DFT results

the Ru3Ti2Zr(110) surface (P4/mmm, no. 123) (d_slab = 8.8 Å) was studied in DFT (r2SCAN), where its calculated band gap equals 0.00 eV.

As2Sb2Te3 (C2/m, no. 12) was studied in mBEEF, where its density of states within about 0.4 eV of the Fermi level equals 0.174 states/eV per atom.

A Si_As center (site 1 of 3) in As3Mo4P (Pm, no. 6) (substituted fraction x = 1/12) was studied in hybrid DFT (HSE06), where its density of states within about 0.4 eV of the Fermi level equals 0.387 states/eV per atom.

the Bi2Ir(110) surface (C2/m, no. 12) (d_slab = 7.8 Å) was studied in DFT (PBEsol), where its work function equals 4.41 eV.

Within WC, the Cd2S5Zn3(010) surface (Cm, no. 8) (d_slab = 5.8 Å) is found to have an ionization energy of 6.00 eV.

SiGe4C3 (I-42m) was studied in PET-OMAD-S+D3(BJ) (machine-learned potential), where its bulk modulus equals 145 GPa.

Within PET-OMat-S (machine-learned potential), Ag5Au3Ca2In4Mg2 (Cm, no. 8) is found to have a shear modulus (Hill average) of 12.80 GPa, a Young's modulus (Hill average) of 35.55 GPa, a highest zone-centre vibration of the computed cell of 247.0 cm⁻¹, a Poisson's ratio (Hill average) of 0.388, a longitudinal speed of sound in a polycrystal of 2.859 km/s and a transverse speed of sound in a polycrystal of 1.221 km/s.

Within hybrid DFT (HSE06), HgPb3Te4 (Pm-3m) is found to have a calculated band gap of 0.00 eV.

the C5NbZr5(100) surface (C2/m, no. 12) (d_slab = 14.7 Å) was studied in r2SCAN+SOC (remark: doubtful: it includes the strain energy of another functional's geometry), where its surface energy equals 3.62 J/m2.

A Nb_Hf center (site 1 of 2) in Hf4S10Zr (P-3m1, no. 164) (substituted fraction x = 1/12) was studied in DD-r2SCANH, where its calculated gap between filled and empty levels equals 0.000 eV.

A v_Ga[0] center in Ga3In4Sb7 (R3, no. 146) (28-atom cell, chemical potentials of the pure elements) was studied in MS-PBEl (remark: doubtful: it includes the strain energy of another functional's geometry), where its formation energy equals 2.30 eV.

A thin film exposing the (001) face of Co2Mn3 (thickness ≈ 9 Å, indexed as {11-21} in the underlying hexagonal cell, Fe substituted for the outermost Co) was studied in DFT (PBEsol) (remark: doubtful), where its mean distance to the nearest neighbour equals 2.312 Å, its height between the outermost atoms equals 8.045 Å and its distance from a replaced site to the nearest atom of the rest of the film equals 2.188 Å.